DFT results

## tetragonal In2S2Te (No. 109), Br_{S} defect, substitution level 1/12
DFT-HSE06 results
substitution energy E_sub: 1.2 eV

## orthorhombic bismuth tetroxide (BiO2) (No. 52), As_{Bi} defect (site 1 of 2), substitution level 1/16
PET-MAD-S 1.6 (machine-learned potential) results
substitution energy E_sub: 0.7 eV

## A15 Ta3Au (Pm-3n), Pt substituting for Ta, 1 in 24
DFT-HSE06 results
substitution energy E_sub: -1.1 eV

## LaYNi4Ga2 (P-6m2), Cu substituting for Ni (next to 3 Ga, 1 La, 3 Ni and 3 Y), 1 in 16
r2SCAN+rVV10 results
substitution energy E_sub: 0.2 eV

## Ga2NP (R3m), Si substituting for Ga (next to 4 N), 1 in 16
vdW-DF-cx results
remark: doubtful: it includes the strain energy of another functional's geometry
substitution energy E_sub: 0.0 eV

## Hf2ZrS4Se2 (P3m1), Br substituting for Se (next to 3 Hf), 1 in 8
PET-OMat-S+D3(BJ) (machine-learned potential) results
substitution energy E_sub: -0.5 eV

## monoclinic ordered Sc0.5Al0.5N (No. 6), Ge_{Al} defect (site 3 of 4), substitution level 1/8
r2SCAN+D3(BJ) results
substitution energy E_sub: 4.0 eV

## tetragonal PdCr2Te4 (No. 141), Ni_{Cr} defect, substitution level 1/8
MACE-MPA-0 (machine-learned potential) results
substitution energy E_sub: 0.3 eV

## ilmenite-type LN (No. 148), Se_{Nb} defect, substitution level 1/8
DFT-PBEsol results
substitution energy E_sub: 8.0 eV

## tetragonal ordered Hf0.5Zr0.5GeAs (No. 99), Sb_{As} defect (5-fold site), substitution level 1/8
DFT-PBEsol results
substitution energy E_sub: 0.7 eV

## half-Heusler TaCoSn, Pb_{Sn} defect, substitution level 1/8
DFT-HSE06 results
remark: doubtful: it includes the strain energy of another functional's geometry
substitution energy E_sub: 1.2 eV

## tetragonal PdAl5 (No. 140), Cd_{Al} defect (9-fold site), substitution level 1/40
PET-MAD-S 1.6 (machine-learned potential) results
substitution energy E_sub: 0.5 eV

## orthorhombic RuAl2 (No. 70), P_{Ru} defect, substitution level 1/8
DFT-HSE06 results
substitution energy E_sub: 5.0 eV

## Ir2Zn2Ga (P4/mbm), In substituting for Zn, 1 in 12
r2SCAN+SOC results
remark: doubtful: it includes the strain energy of another functional's geometry
substitution energy E_sub: 0.3 eV

## monoclinic MnIn2S2Se2 (No. 8), Cu_{Mn} defect, substitution level 1/4
PET-OMat-S (machine-learned potential) results
remark: doubtful
substitution energy E_sub: 0.8 eV

## orthorhombic WCrFe (No. 74), Nb_{W} defect, substitution level 1/12
rev-vdW-DF2 results
remark: doubtful: it includes the strain energy of another functional's geometry
substitution energy E_sub: -0.2 eV

## marcasite-type ruthenium dinitride, Au_{Ru} defect, substitution level 1/8
DFT-r2SCAN results
substitution energy E_sub: 2.5 eV

## Sr3TaGa2O9 (P-3m1), Ge substituting for Ga, 1 in 4
DFT-PBEsol results
substitution energy E_sub: -1.5 eV

## chalcopyrite CuGaS2 (I-42d), Na substituting for Ga, 1 in 8
DFT-HSE06 results
remark: doubtful: it includes the strain energy of another functional's geometry
substitution energy E_sub: 2.3 eV

## wurtzite-kesterite Ag2ZnSiS4, O_{S} defect (site 2 of 4), substitution level 1/16
r2SCAN+D3(BJ)-ATM results
remark: doubtful: it includes the strain energy of another functional's geometry
substitution energy E_sub: -1.5 eV

## orthorhombic Mg2InBi (No. 59), Cd_{In} defect, substitution level 1/8
DFT-HSE06 results
remark: doubtful
substitution energy E_sub: 0.0 eV

## tetragonal NbRu3Al2 (No. 123), Ga_{Al} defect, substitution level 1/8
BEEF-vdW results
remark: doubtful: it includes the strain energy of another functional's geometry
substitution energy E_sub: 0.7 eV

## hexagonal YRh3Cu2 (No. 191), Hf_{Y} defect, substitution level 1/6
PET-MAD-S 1.6 (machine-learned potential) results
remark: doubtful: this method may have relaxed the cell to another structure than the given one
substitution energy E_sub: 0.7 eV

## tetragonal La5GaTe8 (No. 82), Ca_{La} defect (site 2 of 2), substitution level 1/10
DFT-PBEsol results
substitution energy E_sub: 1.2 eV